crystal; system; theory; remark; result
amorphous In-Zn oxide (In:Zn = 1:5); 12 In atoms, defect-free, quenched sample 6; HSE06 on r²SCAN geometries; "such values missed their lab check, which had only other elements; a learned potential made the glass"; "mean absolute ¹¹⁵In quadrupolar coupling constant C_Q over all sites 205 MHz; site-averaged magnitude of the ¹¹⁵In NMR quadrupolar coupling C_Q (5 sites with 5 O in the first coordination shell) 196 MHz; site-averaged magnitude of the ¹¹⁵In NMR quadrupolar coupling C_Q (6 sites with 6 O in the first coordination shell) 203 MHz"
amorphous In-Ga-Zn oxide (In:Ga:Zn = 1:3:6); defect-free; LAK on r²SCAN geometries; "such values missed their lab check, which had only other elements; a learned potential made the glass"; "ensemble average of the mean ¹¹⁵In C_Q magnitude over 8 quenched structures 205 MHz; mean ¹¹⁵In NQCC magnitude (C_Q, lowest of 8 quenched configurations) 177 MHz; mean ¹¹⁵In NQCC magnitude (C_Q, highest of 8 quenched configurations) 260 MHz; 1σ scatter of the mean quadrupole coupling constant magnitude C_Q of ¹¹⁵In over 8 quenched samples 31 MHz"
amorphous indium-zinc oxide (1:2 In:Zn); 24 In atoms, defect-free quenched configuration #6; DFT (r2SCAN); "such values missed their lab check, which had only other elements; a learned potential made the glass"; "mean absolute ¹¹⁵In quadrupolar coupling constant C_Q over all sites 203 MHz; site-averaged magnitude of the ¹¹⁵In NMR quadrupolar coupling C_Q (15 sites with 5 O in the first coordination shell) 214 MHz; site-averaged magnitude of the ¹¹⁵In NMR quadrupolar coupling C_Q (9 sites with 6 O in the first coordination shell) 184 MHz"
amorphous multicomponent oxide with In, Ga and Zn cations in a mole ratio of 3:1:1; 42 In atoms, defect-free quenched configuration #5; DFT (r2SCAN); "such values missed their lab check, which had only other elements; a learned potential made the glass"; "mean absolute ¹¹⁵In quadrupolar coupling constant C_Q over all sites 205 MHz; site-averaged magnitude of the ¹¹⁵In NMR quadrupolar coupling C_Q (19 sites with 5 O in the first coordination shell) 211 MHz; site-averaged magnitude of the ¹¹⁵In NMR quadrupolar coupling C_Q (21 sites with 6 O in the first coordination shell) 196 MHz"